Relaxed structures from a DFT study of these cases:
- a single Ir adatom on bare InP(110)
- a 2-atom Ir cluster on bare InP(110)
- a 3-atom Ir cluster on bare InP(110)

They can include metastable forms and reference structures, such as a clean host or a free molecule. Learned potentials proposed many of the starting structures, and made any amorphous part.

A slab (In30IrP30, net moment 1 μB), relaxed in r2SCAN+rVV10 with the first 24 atoms held:
61
Lattice="12.4857 0 0 0 11.7716 0 0 0 27.3" pbc="T T F"
P 2.081 1.657 2.001
P 6.243 1.657 2.001
P 10.405 1.657 2.001
P 2.081 7.543 2.001
P 6.243 7.543 2.001
P 10.405 7.543 2.001
In 0 0.414 2.651
In 4.162 0.414 2.651
In 8.324 0.414 2.651
In 0 6.3 2.651
In 4.162 6.3 2.651
In 8.324 6.3 2.651
In 2.081 2.927 4.232
In 6.243 2.927 4.232
In 10.405 2.927 4.232
In 2.081 8.813 4.232
In 6.243 8.813 4.232
In 10.405 8.813 4.232
P 0 4.406 4.312
P 4.162 4.406 4.312
P 8.324 4.406 4.312
P 0 10.292 4.312
P 4.162 10.292 4.312
P 8.324 10.292 4.312
In -0.001 0.022 6.384
In 8.326 0.022 6.384
In 4.162 0.059 6.359
P 2.069 1.518 6.368
P 6.255 1.518 6.369
P 10.405 1.526 6.408
In 0.018 5.866 6.415
In 4.162 5.852 6.417
In 8.307 5.867 6.415
P 2.097 7.383 6.395
P 6.227 7.383 6.394
P 10.405 7.351 6.377
P 8.331 10.278 8.444
P 12.478 10.278 8.444
P 4.162 4.333 8.497
P 0.051 4.386 8.518
P 8.273 4.386 8.517
In 10.405 8.793 8.5
In 2.12 8.862 8.508
In 6.204 8.862 8.507
P 4.162 10.449 8.476
In 2.102 2.793 8.608
In 6.222 2.794 8.609
In 10.404 2.964 8.564
In 4.162 6.268 10.087
In 8.327 6.341 10.112
In 12.484 6.341 10.112
Ir 4.163 0.121 10.181
In 8.375 0.354 10.156
In 12.432 0.354 10.156
P 2.258 1.218 10.646
P 6.067 1.224 10.649
P 6.204 7.574 10.749
P 10.403 1.681 10.806
P 2.121 7.575 10.75
P 10.405 7.582 10.773
In 4.164 9.854 11.945

A slab (In30IrP30, net moment 1 μB), relaxed in PBEsol with the first 24 atoms held:
61
Lattice="12.4857 0 0 0 11.7716 0 0 0 27.3" pbc="T T F"
P 2.081 1.657 2.001
P 6.243 1.657 2.001
P 10.405 1.657 2.001
P 2.081 7.543 2.001
P 6.243 7.543 2.001
P 10.405 7.543 2.001
In 0 0.414 2.651
In 4.162 0.414 2.651
In 8.324 0.414 2.651
In 0 6.3 2.651
In 4.162 6.3 2.651
In 8.324 6.3 2.651
In 2.081 2.927 4.232
In 6.243 2.927 4.232
In 10.405 2.927 4.232
In 2.081 8.813 4.232
In 6.243 8.813 4.232
In 10.405 8.813 4.232
P 0 4.406 4.312
P 4.162 4.406 4.312
P 8.324 4.406 4.312
P 0 10.292 4.312
P 4.162 10.292 4.312
P 8.324 10.292 4.312
In 4.162 0.075 6.34
In 8.326 0.03 6.375
In 12.484 0.03 6.375
P 2.068 1.524 6.364
P 6.256 1.524 6.364
P 10.405 1.531 6.404
In 0.014 5.872 6.408
In 4.162 5.857 6.408
In 8.31 5.872 6.408
P 2.096 7.381 6.384
P 6.228 7.381 6.384
P 10.405 7.357 6.372
P -0.001 10.283 8.429
P 8.326 10.283 8.429
P 4.162 4.333 8.481
P 0.054 4.389 8.506
P 8.27 4.389 8.506
In 10.405 8.805 8.486
In 2.123 8.864 8.487
In 6.201 8.864 8.487
P 4.162 10.462 8.451
In 2.102 2.795 8.602
In 6.222 2.795 8.603
In 10.405 2.974 8.554
In 4.162 6.28 10.049
In 8.371 0.378 10.116
In 12.439 0.378 10.116
In 8.326 6.368 10.069
In 12.484 6.368 10.069
Ir 4.163 0.109 10.168
P 2.279 1.215 10.633
P 6.047 1.217 10.635
P 2.129 7.59 10.734
P 6.196 7.59 10.734
P 10.405 1.69 10.788
P 10.405 7.598 10.755
In 4.162 9.739 11.794

A slab (In30IrP30, net moment 1 μB), relaxed in rev-vdW-DF2 with the first 24 atoms held:
61
Lattice="12.4857 0 0 0 11.7716 0 0 0 27.3" pbc="T T F"
P 2.081 1.657 2.001
P 6.243 1.657 2.001
P 10.405 1.657 2.001
P 2.081 7.543 2.001
P 6.243 7.543 2.001
P 10.405 7.543 2.001
In 0 0.414 2.651
In 4.162 0.414 2.651
In 8.324 0.414 2.651
In 0 6.3 2.651
In 4.162 6.3 2.651
In 8.324 6.3 2.651
In 2.081 2.927 4.232
In 6.243 2.927 4.232
In 10.405 2.927 4.232
In 2.081 8.813 4.232
In 6.243 8.813 4.232
In 10.405 8.813 4.232
P 0 4.406 4.312
P 4.162 4.406 4.312
P 8.324 4.406 4.312
P 0 10.292 4.312
P 4.162 10.292 4.312
P 8.324 10.292 4.312
In 0 0.016 6.414
In 4.162 0.047 6.394
In 8.324 0.016 6.414
P 2.071 1.527 6.4
P 6.253 1.528 6.4
P 10.405 1.533 6.436
In 4.162 5.849 6.444
In 0.017 5.863 6.444
In 8.307 5.864 6.444
P 2.097 7.394 6.423
P 6.227 7.394 6.423
P 10.405 7.363 6.407
P 4.162 4.332 8.542
P 8.327 10.282 8.5
P 12.483 10.282 8.5
In 10.405 2.951 8.625
P 0.05 4.392 8.569
P 8.273 4.392 8.568
In 2.124 8.844 8.576
In 6.2 8.844 8.576
In 10.405 8.778 8.566
P 4.162 10.465 8.556
In 2.099 2.779 8.674
In 6.225 2.779 8.675
In 4.162 6.248 10.185
In 8.332 6.332 10.215
In 12.478 6.331 10.215
Ir 4.164 0.125 10.282
In 8.376 0.345 10.257
In 12.433 0.345 10.257
P 2.273 1.242 10.764
P 6.053 1.245 10.766
P 10.405 1.711 10.915
P 2.122 7.587 10.862
P 6.202 7.587 10.861
P 10.405 7.613 10.888
In 4.162 9.853 12.084

A slab (In30Ir3P30, net moment 1 μB), relaxed in r2SCAN+rVV10 with the first 24 atoms held:
63
Lattice="12.4857 0 0 0 11.7716 0 0 0 27.3" pbc="T T F"
P 2.081 1.657 2.001
P 6.243 1.657 2.001
P 10.405 1.657 2.001
P 2.081 7.543 2.001
P 6.243 7.543 2.001
P 10.405 7.543 2.001
In 0 0.414 2.651
In 4.162 0.414 2.651
In 8.324 0.414 2.651
In 0 6.3 2.651
In 4.162 6.3 2.651
In 8.324 6.3 2.651
In 2.081 2.927 4.232
In 6.243 2.927 4.232
In 10.405 2.927 4.232
In 2.081 8.813 4.232
In 6.243 8.813 4.232
In 10.405 8.813 4.232
P 0 4.406 4.312
P 4.162 4.406 4.312
P 8.324 4.406 4.312
P 0 10.292 4.312
P 4.162 10.292 4.312
P 8.324 10.292 4.312
P 2.08 1.496 6.324
P 2.082 7.219 6.29
In 4.184 0.051 6.376
In 12.462 0.052 6.376
P 6.283 1.508 6.363
P 10.364 1.51 6.365
In 4.23 5.82 6.414
In 12.418 5.82 6.414
In 8.325 5.903 6.42
P 6.228 7.423 6.434
P 10.421 7.424 6.435
In 8.324 11.743 6.418
In 2.079 2.826 8.504
P 4.178 4.301 8.465
P 12.468 4.304 8.466
P 8.323 4.405 8.504
In 2.081 8.314 8.515
P 8.324 10.245 8.514
In 6.269 2.836 8.56
In 10.379 2.836 8.565
In 6.169 8.84 8.62
In 10.479 8.841 8.622
P 4.256 10.611 8.605
P 12.389 10.614 8.606
Ir 2.079 10.716 9.311
In 8.324 6.329 10.137
In 4.242 6.103 10.187
In 12.404 6.105 10.189
In 8.329 0.282 10.298
Ir 4.249 0.383 10.255
Ir 12.399 0.386 10.256
P 2.081 1.048 10.386
P 6.156 1.447 10.707
P 10.495 1.455 10.717
P 6.204 7.519 10.845
P 10.441 7.519 10.847
P 2.081 7.217 10.859
In 3.686 10.048 11.87
In 0.531 10.054 11.864

A slab (In30Ir3P30, net moment 1 μB), relaxed in PBEsol with the first 24 atoms held:
63
Lattice="12.4857 0 0 0 11.7716 0 0 0 27.3" pbc="T T F"
P 2.081 1.657 2.001
P 6.243 1.657 2.001
P 10.405 1.657 2.001
P 2.081 7.543 2.001
P 6.243 7.543 2.001
P 10.405 7.543 2.001
In 0 0.414 2.651
In 4.162 0.414 2.651
In 8.324 0.414 2.651
In 0 6.3 2.651
In 4.162 6.3 2.651
In 8.324 6.3 2.651
In 2.081 2.927 4.232
In 6.243 2.927 4.232
In 10.405 2.927 4.232
In 2.081 8.813 4.232
In 6.243 8.813 4.232
In 10.405 8.813 4.232
P 0 4.406 4.312
P 4.162 4.406 4.312
P 8.324 4.406 4.312
P 0 10.292 4.312
P 4.162 10.292 4.312
P 8.324 10.292 4.312
P 2.081 1.504 6.325
P 2.081 7.194 6.256
In 4.188 0.071 6.357
In 12.459 0.07 6.358
P 6.287 1.52 6.365
P 10.361 1.52 6.365
In 4.237 5.816 6.411
In 12.41 5.815 6.411
In 8.324 5.903 6.416
P 6.23 7.42 6.424
P 10.419 7.42 6.424
In 8.324 11.753 6.408
In 2.081 2.82 8.513
P 4.176 4.304 8.465
P 12.472 4.304 8.465
P 8.324 4.419 8.512
In 2.08 8.315 8.455
P 8.324 10.241 8.489
In 6.273 2.845 8.565
In 10.375 2.845 8.566
In 6.164 8.846 8.595
In 10.485 8.845 8.596
P 4.256 10.618 8.574
P 12.392 10.618 8.575
Ir 2.082 10.708 9.289
In 4.241 6.141 10.148
In 12.405 6.141 10.149
In 8.323 6.378 10.112
Ir 4.244 0.362 10.246
Ir 12.405 0.363 10.246
In 8.326 0.288 10.259
P 2.082 1.025 10.386
P 6.141 1.427 10.692
P 10.509 1.428 10.694
P 2.08 7.273 10.822
P 6.192 7.558 10.837
P 10.454 7.557 10.837
In 0.506 9.958 11.777
In 3.67 9.953 11.774

A slab (In30Ir3P30, net moment 1 μB), relaxed in rev-vdW-DF2 with the first 24 atoms held:
63
Lattice="12.4857 0 0 0 11.7716 0 0 0 27.3" pbc="T T F"
P 2.081 1.657 2.001
P 6.243 1.657 2.001
P 10.405 1.657 2.001
P 2.081 7.543 2.001
P 6.243 7.543 2.001
P 10.405 7.543 2.001
In 0 0.414 2.651
In 4.162 0.414 2.651
In 8.324 0.414 2.651
In 0 6.3 2.651
In 4.162 6.3 2.651
In 8.324 6.3 2.651
In 2.081 2.927 4.232
In 6.243 2.927 4.232
In 10.405 2.927 4.232
In 2.081 8.813 4.232
In 6.243 8.813 4.232
In 10.405 8.813 4.232
P 0 4.406 4.312
P 4.162 4.406 4.312
P 8.324 4.406 4.312
P 0 10.292 4.312
P 4.162 10.292 4.312
P 8.324 10.292 4.312
P 2.081 7.223 6.315
In 4.184 0.039 6.412
In 12.462 0.04 6.411
P 2.081 1.502 6.354
P 6.283 1.516 6.396
P 10.364 1.517 6.396
In 4.234 5.816 6.442
In 12.413 5.816 6.442
In 8.324 11.735 6.449
In 8.325 5.902 6.451
P 6.228 7.436 6.462
P 10.42 7.437 6.462
P 4.183 4.312 8.517
P 12.464 4.312 8.517
In 2.081 2.822 8.558
In 6.271 2.821 8.628
In 10.377 2.82 8.63
P 8.324 4.413 8.558
In 2.08 8.295 8.571
P 8.324 10.248 8.571
In 6.167 8.824 8.688
In 10.482 8.825 8.69
P 4.26 10.626 8.682
P 12.386 10.629 8.682
Ir 2.08 10.701 9.412
In 8.325 6.323 10.242
In 4.244 6.091 10.294
In 12.403 6.091 10.294
In 8.326 0.269 10.412
Ir 4.258 0.391 10.356
Ir 12.388 0.394 10.355
P 2.081 1.053 10.474
P 6.146 1.487 10.838
P 10.502 1.49 10.842
P 2.081 7.242 10.965
P 6.201 7.543 10.964
P 10.446 7.543 10.966
In 0.471 10.027 11.994
In 3.733 10.016 11.999
